First-principles data

Within optPBE-vdW, AlRhRu2 (P4/mmm) is found to have a formation energy of -0.1 eV atom⁻¹. W2MoTa3C3 (P3m1) was studied in RPA@r2SCAN, where its formation energy equals -0.4 eV atom⁻¹. Experiment gives Nb2C (α, orthorhombic) a formation enthalpy of -186.3 kJ/mol. Within r2SCAN-L, Nb2C (Pnnm) (remark: doubtful: it includes the strain energy of another functional's geometry) is found to have a formation energy of -0.6 eV atom⁻¹. CSe2 (P4_2/mnm) (P42/mnm symmetry prior to optimization) was studied in r2SCAN+rVV10 (remark: doubtful: it includes the strain energy of another functional's geometry), where its formation energy equals 0.7 eV atom⁻¹. Within LAK, PbInI3 (Cmcm) is found to have a formation energy of -0.9 eV atom⁻¹. Within LAK, Hg2Pb2SeTe3 (P-4m2) is found to have a formation energy of -0.2 eV atom⁻¹. Within PBEsol, TiRhAgAl (I-4m2) is found to have a formation energy of -0.4 eV atom⁻¹. TaHf4C5 (I4/m) was studied in PET-OMat-S (machine-learned potential), where its formation energy equals -1.0 eV atom⁻¹. WTiB2 (Amm2) was studied in RPA@r2SCAN, where its formation energy equals -0.8 eV atom⁻¹. Within r2SCAN+rVV10, InTi4SiN2 (P-6m2) (remark: doubtful: it includes the strain energy of another functional's geometry) is found to have a formation energy of -1.3 eV atom⁻¹. TaMo2Si3C6 (P3m1) was studied in PBEsol, where its formation energy equals 0.1 eV atom⁻¹. Within MS-PBEl, Zn4SrGe3 (P4/mmm) is found to have a formation energy of -0.2 eV atom⁻¹. AgZrHf (P4/mmm) was studied in LDA (remark: doubtful: it includes the strain energy of another functional's geometry), where its formation energy equals -0.1 eV atom⁻¹. Within TPSS, Co6NbTi (Fm-3m) is found to have a formation energy of -0.2 eV atom⁻¹. Within rev-vdW-DF2, HfTaS3Se (Cm) is found to have a formation energy of -1.3 eV atom⁻¹. Within r2SCAN, Sn3Ge3Se5Te (P4mm) is found to have a formation energy of -0.2 eV atom⁻¹. C10H8Cl2AgI2N2 (P-1) was studied in r2SCAN+D3(BJ)-ATM, where its formation energy equals -0.1 eV atom⁻¹. Within LDA, Li8Pt (I4/mmm) (remark: doubtful: it includes the strain energy of another functional's geometry) is found to have a formation energy of -0.2 eV atom⁻¹. Within r2SCAN+rVV10, Sn3SSe3Te2 (P3m1) is found to have a formation energy of -0.3 eV atom⁻¹. Pt5Ni (P4/mmm) was studied in BEEF-vdW (remark: doubtful), where its formation energy equals 0.0 eV atom⁻¹. C2Cl4N3As (Cmcm) was studied in r2SCAN+D3(BJ), where its formation energy equals -0.1 eV atom⁻¹. Within rVV10, C7H5NS5 (P-1) is found to have a formation energy of 0.0 eV atom⁻¹. Within SOGGA, Pt9Nb2Mg (P4/mmm) (remark: doubtful: it includes the strain energy of another functional's geometry) is found to have a formation energy of -0.7 eV atom⁻¹. Within SevenNet-l3i5 (machine-learned potential), TmAgSe2 (R-3m) (remark: doubtful: it relaxed to a cell whose proportions differ from the given one's by over 8%) is found to have a formation energy of -1.2 eV atom⁻¹.